Formula  Space group  System  Method  Remark  Result
BeInAlSeS3  P1, triclinic  -  r2SCAN meta-GGA  -  highest zone-centre vibration of the computed cell 523.4 cm⁻¹; energy of mixing from BeInAlSe4 and BeInAlS4 in the I-4 structure 3.813 meV/atom
IrW3O8  Immm, orthorhombic  -  DFT (PBEsol)  doubtful: the cells may differ in a second way, such as a distortion that only some of them made, so their differences needn't come from the stated change  highest zone-centre vibration of the computed cell 872.9 cm⁻¹
AlGa2P2Sb  Cm, monoclinic  -  r2SCAN meta-GGA  -  highest zone-centre vibration of the computed cell 428.5 cm⁻¹
K2BaMoWO8  R3m, rhombohedral  -  DFT (PBEsol)  -  highest zone-centre vibration of the computed cell 935.3 cm⁻¹
SrCuAl3  Fmm2, orthorhombic  -  PET-MAD-S 1.6 (machine-learned potential)  -  highest zone-centre vibration of the computed cell 299.8 cm⁻¹
ordered LiTe0.5S0.5  Cm, monoclinic  -  DFT (PBEsol)  doubtful: it relaxed to a cell whose proportions differ from the given one's by over 8%  highest zone-centre vibration of the computed cell 396.8 cm⁻¹; energy of mixing from LiS and LiTe in the P-1 structure 35.98 meV/atom
Lu2BiSbO6  R3, rhombohedral  -  r2SCAN meta-GGA  -  highest zone-centre vibration of the computed cell 702.5 cm⁻¹; energy of mixing from LuBiO3 and LuSbO3 in the R3c structure 13.21 meV/atom
GeS2 (germanium(IV) sulfide)  P41212, tetragonal  -  r2SCAN meta-GGA  -  highest zone-centre vibration of the computed cell 431.6 cm⁻¹
KAgZn3S3O  Cm, monoclinic  -  r2SCAN meta-GGA  -  highest zone-centre vibration of the computed cell 512.6 cm⁻¹
GeC2Si5  I-4  -  DFT-LDA  -  highest zone-centre vibration of the computed cell 718.7 cm⁻¹
Y2CO  R-3m, rhombohedral  -  r2SCAN meta-GGA  -  highest zone-centre vibration of the computed cell 575.0 cm⁻¹
Ba2La2Cu2S4TeSe  Amm2, orthorhombic  -  DFT (PBEsol)  -  highest zone-centre vibration of the computed cell 265.5 cm⁻¹
MnSe (manganese(II) selenide)  Cmc21, orthorhombic  -  r2SCAN meta-GGA  -  highest zone-centre vibration of the computed cell 220.8 cm⁻¹; largest spin moment on one atom 4.388 μB
Sr2Ag6AlGa3  P-6m2  -  DFT (PBEsol)  -  highest zone-centre vibration of the computed cell 278.5 cm⁻¹; energy of mixing from SrAg3Ga2 and SrAg3Al2 in the P6/mmm structure 0.824 meV/atom
LiNbO3  P-1  -  r2SCAN+D3(BJ)  -  highest zone-centre vibration of the computed cell 790.3 cm⁻¹
Ba2PbV6O18  C222, orthorhombic  -  HSE06 hybrid DFT  -  highest zone-centre vibration of the computed cell 1033 cm⁻¹
Si2S3O  C2, monoclinic  -  r2SCAN meta-GGA  -  highest zone-centre vibration of the computed cell 970.0 cm⁻¹; energy of mixing from SiS2 and SiO2 in the I-42d structure 72.55 meV/atom
K3Co2BiO6  C2/m, monoclinic  -  HSE06 hybrid DFT  not the ground state  highest zone-centre vibration of the computed cell 554.7 cm⁻¹; largest spin moment on one atom 2.718 μB
Li2Tl2STe2Se  C2, monoclinic  -  HSE06 hybrid DFT  -  highest zone-centre vibration of the computed cell 348.7 cm⁻¹; energy of mixing from Li2Tl2STe3 and Li2Tl2SSe3 in the C2 structure 5.998 meV/atom
Lu2SiGeS2  P-4m2, tetragonal  -  MACE-MPA-0 (machine-learned potential)  -  highest zone-centre vibration of the computed cell 286.5 cm⁻¹; energy of mixing from LuGeS and LuSiS in the P4/nmm structure -0.842 meV/atom
AgPbBr2Cl  Pm, monoclinic  -  HSEsol  -  highest zone-centre vibration of the computed cell 177.7 cm⁻¹; energy of mixing from AgPbBr3 and AgPbCl3 in the Pm structure 3.333 meV/atom
Mg3BeH4F4  C2, monoclinic  -  PET-MAD-S 1.6 (machine-learned potential)  -  highest zone-centre vibration of the computed cell 1844 cm⁻¹
VAu5  P2/m, monoclinic  ε_biax = -0.75% in the (001) plane  SevenNet-l3i5 (machine-learned potential)  -  highest zone-centre vibration of the computed cell 163.4 cm⁻¹; energy relative to the unstrained cell 0.509 meV/atom; mean in-plane stress, positive in tension -0.653 GPa
LiCuInAlTe4  I-4, tetragonal  -  HSE06 hybrid DFT  -  highest zone-centre vibration of the computed cell 351.3 cm⁻¹; energy of mixing from Cu2InAlTe4 and Li2InAlTe4 in the I-4 structure 7.848 meV/atom